{"compound": "Zr₂CSn MAX phase", "method": "r²SCAN", "elastic constant C33 [GPa]": 254.8, "elastic constant C44 [GPa]": 96.10, "Poisson's ratio (Hill average)": 0.233, "longitudinal speed of sound in a polycrystal [km/s]": 5.970, "transverse speed of sound in a polycrystal [km/s]": 3.523, "elastic Debye temperature [K]": 442.8}
{"compound": "SnGe₂Si₃N₈", "space_group": "Pm", "system": "under 5 GPa pressure", "method": "GGA-PBEsol", "volume [Å³ per atom]": 11.6}